{"formula": "CrZr3O9", "sg": "P-3", "xc": "r2SCAN+rVV10", "ΔEf [eV atom⁻¹]": -3.1}
{"formula": "AsSeI", "sg": "P2₁/c, No. 14", "xc": "DFT-HSE06", "computed minimum direct energy gap [eV]": 2.12}
{"formula": "CsAuTe", "sg": "Pmma, No. 51", "xc": "DFT-PBE", "magnetic moment [Bohr magnetons per atom]": 0.0}
{"formula": "Rb₅Sn₂I₃", "sg": "C2, No. 5", "xc": "r2SCAN+rVV10", "magnetic moment [Bohr magnetons per atom]": 0.0}
{"formula": "TaMnP", "sg": "Pnma, No. 62", "xc": "DFT-PBE", "site magnetic moment (max.) [Bohr magnetons]": 0.50, "volume magnetization μ0M [T]": 0.00, "absolute spin polarisation at the Fermi level [%]": 0.0, "min(E_non-FM) − EFM [meV per magnetic atom]": -6}
{"formula": "Li2GeO3", "sg": "Cmc21", "xc": "PBE0", "ΔEf [eV atom⁻¹]": -2.0}
{"formula": "molybdenum dioxydifluoride (MoO₂F₂)", "sg": "Fmm2, No. 42", "xc": "DFT-HSE06", "computed VBM–CBM gap [eV]": 4.4}
{"formula": "SrSn₃", "sg": "Pm-3m, No. 221", "xc": "r2SCAN+rVV10", "magnetic moment [Bohr magnetons per atom]": 0.0}